First-principles data

We ran BLYP on trigonal intermetallic Ni2In3 (#164) (under biaxial strain of -1% in the (11-20) plane) and found that its density of states within about 0.2 eV of the Fermi level is 0.337 states/eV per atom.
When cubic ordered Mg0.5Zn0.5Sr (#225) is calculated with HISS, the density of states within about 0.2 eV of the Fermi level is 0.679 states/eV per atom, the mean Fermi velocity is 6.328 10⁵ m/s, the shear modulus (Hill average) is 13.98 GPa, the Young's modulus (Hill average) is 34.24 GPa, the elastic constant C11 is 33.57 GPa and the elastic constant C12 is 14.30 GPa.
We ran r2SCAN+SOC on tetragonal intermetallic Ca2AuAg (#123) and found that its density of states within about 0.2 eV of the Fermi level is 0.643 states/eV per atom and its mean Fermi velocity is 5.959 10⁵ m/s.
We ran DFT-LDA on hexagonal LuNiAs (lutetium nickel arsenide) (#194) (remark: doubtful) and found that its density of states within about 0.2 eV of the Fermi level is 0.365 states/eV per atom.
When Ta2WRu (Fm-3m) is calculated with rSCAN (remark: doubtful: the average over energy may be far from the value at the Fermi level itself, and can even change the other way), the density of states within about 0.2 eV of the Fermi level is 0.292 states/eV per atom.
When Sc3Au (Pm-3n) is calculated with GGA-PBEsol, the density of states within about 0.2 eV of the Fermi level is 1.536 states/eV per atom, the shear modulus (Hill average) is 20.30 GPa, the Young's modulus (Hill average) is 56.21 GPa, the elastic constant C11 is 120.0 GPa, the elastic constant C12 is 61.89 GPa and the elastic constant C44 is 15.91 GPa.
We ran HSE on Ca2Ag3La (P4/mmm) (on the lattice of Ca2Mg3La) and found that its density of states within about 0.2 eV of the Fermi level is 0.592 states/eV per atom.
When hexagonal intermetallic SrPdMg (#187) is calculated with HSE, the density of states within about 0.2 eV of the Fermi level is 0.373 states/eV per atom and the mean Fermi velocity is 7.829 10⁵ m/s.
When LaYPdCu (Amm2) is calculated with optB88-vdW, the density of states within about 0.2 eV of the Fermi level is 0.835 states/eV per atom and the mean Fermi velocity is 3.578 10⁵ m/s.
When tetragonal intermetallic V3Al (#123) (under biaxial strain of -1.6% in the (100) plane) is calculated with DFT-LDA, the density of states within about 0.2 eV of the Fermi level is 0.789 states/eV per atom and the mean Fermi velocity is 2.622 10⁵ m/s.
When cubic TaZr3C4 (tantalum zirconium carbide) (#221) (using the TaTi3C4 cell parameters) is calculated with WC, the density of states within about 0.2 eV of the Fermi level is 0.217 states/eV per atom.
We ran r2SCAN+SOC on Nb3Ru2Mo2 (R-3m) and found that its density of states within about 0.2 eV of the Fermi level is 0.896 states/eV per atom.
We ran r²SCAN on cubic intermetallic ZrRuNiAl (#216) and found that its density of states within about 0.2 eV of the Fermi level is 0.665 states/eV per atom, its mean Fermi velocity is 3.889 10⁵ m/s, its shear modulus (Hill average) is 50.41 GPa, its Young's modulus (Hill average) is 138.5 GPa, its elastic constant C11 is 212.8 GPa and its elastic constant C12 is 167.0 GPa.
We ran DFT-LDA on orthorhombic intermetallic AgInSn (#38) and found that its density of states within about 0.2 eV of the Fermi level is 0.414 states/eV per atom and its mean Fermi velocity is 9.733 10⁵ m/s.
When orthorhombic intermetallic Zr3Co (#63) (shear strain of +1.5% between the [010] and [001] directions) is calculated with GGA-PBEsol, the density of states within about 0.2 eV of the Fermi level is 1.137 states/eV per atom, the energy relative to the unstrained cell is 0.571 meV/atom and the shear stress is 0.642 GPa.
When orthorhombic intermetallic AgAl3 (#63) is calculated with rMS-RPBEl, the density of states within about 0.2 eV of the Fermi level is 0.353 states/eV per atom.
When orthorhombic Zr3VN2 (zirconium vanadium nitride) (#38) is calculated with HSE, the density of states within about 0.2 eV of the Fermi level is 0.384 states/eV per atom.
When orthorhombic molybdenum diphosphide (#36) (uniaxial strain ∥ [100]: -1.5%) is calculated with LAK, the density of states within about 0.2 eV of the Fermi level is 0.144 states/eV per atom.
When tetragonal PbCaO2S (#99) is calculated with GGA-PBEsol, the density of states within about 0.2 eV of the Fermi level is 0.184 states/eV per atom.
When orthorhombic VNbN2 (vanadium niobium nitride) (#25) (using the TaNbN2 cell parameters) is calculated with TM, the density of states within about 0.2 eV of the Fermi level is 0.118 states/eV per atom.
We ran DFT-LDA on ZrTaB4 (Immm) and found that its density of states within about 0.2 eV of the Fermi level is 0.221 states/eV per atom.
We ran GGA-PBEsol on Mg3TiRh4 (R-3m) and found that its density of states within about 0.2 eV of the Fermi level is 0.411 states/eV per atom, its shear modulus (Hill average) is 71.76 GPa, its Young's modulus (Hill average) is 185.6 GPa, its elastic constant C11 is 247.6 GPa, its elastic constant C12 is 105.8 GPa and its elastic constant C13 is 93.82 GPa.
We ran BLYP on tetragonal intermetallic Ti4TaAg3 (#123) and found that its density of states within about 0.2 eV of the Fermi level is 1.187 states/eV per atom.
We ran HSEsol+SOC on orthorhombic intermetallic MoPt2 (#71) (uniaxial strain ∥ [010]: -3%) and found that its density of states within about 0.2 eV of the Fermi level is 0.456 states/eV per atom, its mean Fermi velocity is 6.189 10⁵ m/s, its energy relative to the unstrained cell is 13.29 meV/atom and its uniaxial stress, positive in tension is -9.412 GPa.